Computed values

At the PBEsol on HSE06 geometries level, platinum substituting for silicon in zinc-blende SiC (3C polytype, charge +1, spin 1/2, about C1 symmetry, nucleus: C with 3 Si at 1.86 to 1.89 Å and 1 Pt at 2.03 Å, 2.03 Å from the atom with the most spin) shows an isotropic ¹³C hyperfine coupling constant of 12.3 MHz, a b(¹³C) (where A∥ = a + 2b) of 15.6 MHz and an integrated spin magnetization in the atom's Voronoi volume of 0.161 electrons.